compound  system  theory  minimum bond distance r_min(Ru–Al) [Å]  longest Ru–Al bond length [Å]  shortest Ru–Ru bond [Å]  Ru-Ru bond length (max) [Å]  Ru–O(ads) bond length [Å]
clean RuAl(110) surface  surface Ru atom (bonded to 6 Al and 4 Ru, and to O of the adsorbate; 0.1 Å above the adsorbate-free surface's top heavy atom) beside intact adsorbed SiMe3(OH), 1.00 nm⁻² coverage  r²SCAN+rVV10  2.58  2.63  2.99  3.04  2.27